Calculated properties

intermediate in the gas-phase ligand metathesis HfH(CH3O)3 + BH3 → HfH2(CH3O)2 + BH2OCH3, S = 0, new bonds formed and old bonds not yet broken by ωB97X-D3(BJ) -> r(Hf–O) of the scissile bond 2.08 Å, Mayer bond order of the Hf–O bond broken in the reaction 0.56, r(B–H) of the scissile bond 1.27 Å, Mayer bond order of the B–H bond broken in the reaction 0.68, d(Hf–H) for the bond formed by the reaction 2.12 Å, MBO of the Hf–H bond that forms in the reaction 0.28
the third transition state in the aqueous cleavage of the Hf-O bond of Hf(OH)3-OTi(OH)3 (a cluster model of doped or mixed HfO2) by HF2⁻, 3 further explicit waters, etchant at 1 mol/L, a path on which the metal first binds the new group; at this point: 2 H transfers by B3LYP-D4/C-PCM -> hafnium–oxygen separation along the bond to the leaving group 2.107 Å, magnitude of the imaginary wavenumber 694 cm^-1
first intermediate on the reaction profile for Hf-O bond breaking in water with H3PO4 as the etchant (HfO2 represented by the HfF3-OHf(OH)3 cluster), 3 further explicit waters, etchant at 1 mol/L, a path on which the metal first binds the new group; at this point: with the bond whole and a new group other than water on the metal by B3LYP-D4/C-PCM -> hafnium–oxygen separation along the bond to the leaving group 2.020 Å
the transition state in the aqueous cleavage of the Hf-O bond of HfF3-OSi(OH)3 (a cluster model of a silicate of Hf) by water, 3 further explicit waters, in pure water, hydrolysis; at this point: Hf-O breaks by B3LYP-D4/C-PCM -> hafnium–oxygen separation along the bond to the leaving group 2.813 Å, magnitude of the imaginary wavenumber 102 cm^-1
aqueous-phase TS2 for Hf-O bond dissociation of the Hf silicate cluster Hf(OSiH3)2(OH)-OSiH3 by HF, 3 further explicit waters, etchant at 1 mol/L, a path on which the metal first binds the new group; at this point: 3 H transfers by B3LYP-D4/C-PCM -> hafnium–oxygen separation along the bond to the leaving group 2.130 Å, magnitude of the imaginary wavenumber 431 cm^-1